crystal  space group  system  method  remark  result
gas-phase reaction GaH3 + H2S → GaH2(SH) + H2  -  -  ωB97M-V//PBE0-D3(BJ)  not checked against measurements  reaction enthalpy at 298 K -81.4 kJ/mol; Gibbs energy of reaction at 298 K and 1 bar -77 kJ/mol; Gibbs energy of reaction at 500 K and 1 bar -74 kJ/mol; Gibbs energy of reaction at 700 K and 1 bar -73 kJ/mol
amorphous SiO$_{2}$ with 4.1 × 10¹⁴ OH groups/cm²  -  reaction O-H* + Si2H6 → O-SiH2(SiH3)* + H2 (first ligand exchange), 1.45 nm² surface cell  transition-state theory on r2SCAN+rVV10  this method missed its lab check on barriers; one patch of a glass that a learned potential made  log10 of the rate constant of crossing the barrier in s⁻¹ (from the adsorbed state, 300 °C) -1.8; log10 of the rate constant of crossing the barrier in s⁻¹ (from the adsorbed state, 400 °C) 0.0
5-layer stack of MoS2 in AbA CaC BcB CbC BaB stacking  -  sites labeled bottom to top, uppercase for anions and lowercase for cations  optB86b-vdW  not checked against measurements  lattice constant (fixed at the lone layer's) 3.161 Å; interlayer binding energy (per interface) 25.25 meV/Å²; electrostatic potential step (vacuum above minus below) 59.5 mV; out-of-plane 2D polarization (positive upward) 0.527 pC/m
hydrogenated amorphous silicon nitride (SiN:H) with 20% H (modelled as Si44N62H26)  -  reaction Si-H + H2O → Si-OH + H2 of one molecule with one Si-H bond, at one 1.48 Å bond picked as typical, with the attacked Si bonded to H at 1.48, N at 1.73, N at 1.74 and N at 1.81 Å, and the leaving H to 1 Si  transition-state theory on r2SCAN+rVV10  not checked against measurements; the glass is a bond-switching model; may be several orders of magnitude too high; no tunnelling or back reaction  log10 of the rate constant in s⁻¹ (once the molecule is beside the bond, 25 °C) -25.7; log10 of the rate per bond in s⁻¹ (in equilibrium with the gas at 1 bar, 25 °C) -25.7
LiGe  I41/amd  r2SCAN structure  LAK + Boltzmann transport with a constant mean free path  not checked against measurements  transverse orbital magnetoresistance Δρ/ρ (averaged over three axes, with field times mean free path at 100 T nm) 3.4 %; transverse orbital magnetoresistance Δρ/ρ (averaged over three axes, with field times mean free path at 1000 T nm) 81 %; longitudinal orbital magnetoresistance Δρ/ρ (averaged over three axes, with field times mean free path at 100 T nm) 1.8 %; longitudinal orbital magnetoresistance Δρ/ρ (averaged over three axes, with field times mean free path at 1000 T nm) 32 %
gas-phase reaction AlH2(dmap) → AlH(dmap) + H  -  dmap: 1-dimethylamino-2-propoxide  CCSD(T)//PBE0-D3(BJ)  not checked against measurements  reaction enthalpy at 298 K 371.7 kJ/mol
polar Pca2₁ phase of Hf$_{0.5}$Zr$_{0.5}$O$_{2}$ with 12.5 cat.% Ce  -  (111) layer biaxially strained by 0%, one Hf$_{14}$Zr$_{14}$Ce$_{4}$O$_{64}$ quasirandom cell, no configurational averaging  LDA  not checked against measurements  lattice constant a 5.224 Å; lattice constant b 5.057 Å; lattice constant c 5.082 Å
clean (2 × 1) Si(001) surface  -  gain peak (mostly the P-H stretch of PH2 bonded to Si) in the infrared difference spectrum (after less before, reacting groups only, field normal to the surface, 20 cm-1 line width) of the step PH3(g) → PH2* + H* (at the two atoms of one dimer (bare Si and bare Si)), 2.4 nm² supercell  r2SCAN+rVV10  the product may have lower forms  harmonic wavenumber 2356 cm-1
the reaction Ta(CH3)3Cl* + AlH(CH3)2Cl* → TaH(CH3)3Cl* + Al(CH3)2Cl* on Al-terminated Al3Ta(110)  -  -  rev-vdW-DF2  this method puts whole depositions too far uphill  reaction energy (each species adsorbed separately) -0.14 eV
H$_{2}$* → 2 H* on Cu(111)  -  -  optB88-vdW//rev-vdW-DF2  the same calculation in rev-vdW-DF2 missed its lab check  activation barrier from the adsorbed reactant 0.67 eV; energy of the transition state relative to the gas-phase reactant 0.62 eV
reaction Rh(CH$_{2}$CHCHCH$_{2}$)* + O* → Rh* + CH$_{2}$CHCHCH$_{2}$O* on Rh(211)  -  -  harmonic transition-state theory on optB88-vdW//rev-vdW-DF2  the same calculation in rev-vdW-DF2 missed its lab check on barriers; the saddle is only one stage's, and another may be higher; DFT didn't follow the whole path  log10 of the forward rate constant in s⁻¹ (200 °C, per site at unit coverages) -7.0; log10 of the forward rate constant in s⁻¹ (300 °C, per site at unit coverages) -3.6; log10 of the forward rate constant in s⁻¹ (400 °C, per site at unit coverages) -1.2; log10 of the backward rate constant in s⁻¹ (300 °C, per site at unit coverages) 3.7
clean (110) surface of tungsten  -  methoxo(methyl)bis(methylcyclopentadienyl)hafnium adsorbed on a full inhibitor layer of ethanol (bound by EtOH → C2H5O* + ½ H2; 6.7 per nm²), 1.48 nm² surface unit cell  transition-state theory on r2SCAN+rVV10  not checked against measurements; with estimated vibrations  Arrhenius activation energy of molecular desorption (250 °C) 0.60 eV; log10 of the prefactor of molecular desorption in s⁻¹ (250 °C) 18.8; log10 of the rate constant of molecular desorption in s⁻¹ (150 °C) 11.6; log10 of the rate constant of molecular desorption in s⁻¹ (250 °C) 13.0
gas-phase reaction SiH3(NHtBu) → SiH3 + NHtBu  -  -  PBE0-D3(BJ)  -  Si-N distance to the leaving ligand in the reactant 1.718 Å; total Wiberg-Mayer bond order to the leaving ligand 0.91; relaxed force constant of the bond that breaks 405 N/m; Bader charge on the leaving ligand in the reactant -0.77 e; electronic dissociation energy to unrelaxed fragments 407 kJ/mol
AlH(CH3)2Cl* + RuCl3* → Ru(CH3)Cl3* + AlH(CH3)Cl* on RuAl(100) (Al termination)  -  -  harmonic transition-state theory on r2SCAN+rVV10//rev-vdW-DF2  the same calculation in rev-vdW-DF2 missed its lab check on barriers; the barrier may be too low, as DFT didn't follow the whole path  log10 of the backward rate constant in s⁻¹ (300 °C, per site at unit coverages) 6.2
SrTiO$_{3}$ (perovskite, 4 f.u. cell, 1 Hf in place of Ti)  -  stress-free, space group P1, pseudocubic axes a ≤ b ≤ c, single domain at 0 K and fixed strain  GGA-PBEsol  the same calculation in r2SCAN+rVV10 missed its lab check; functionals disagree over twofold along one direction; the cell is polar, so this may be a frozen ferroelectric's response; omits the quantum motion that keeps real SrTiO3 non-polar  mean static permittivity 97.3; static permittivity along a 120; static permittivity along b 119; static permittivity along c 52.7
amorphous 1:3:2 indium-gallium-zinc oxide  -  O atom (bonded to 1 In, 1 Ga and 2 Zn; 2.93 Å from the defect) at interstitial H (charge -1; as a hydroxyl; nearest metals Zn at 2.4 Å, In at 2.7 Å, Ga at 2.7 Å, Zn at 2.7 Å and In at 2.8 Å)  r²SCAN  not checked against measurements; a learned potential made the glass; metals trap two of the electrons, and in HSE06 such forms are almost never as stable as charge +1; includes a lasting rearrangement of the glass; without the cell's charged background, about 0.2 eV higher per unit of positive charge; with the core hole its sign may differ  initial-state O 1s binding-energy shift (relative to its element's mean in the defect-free film) -0.23 eV; initial-state O 1s binding-energy shift (relative to the same atom without the defect) -0.50 eV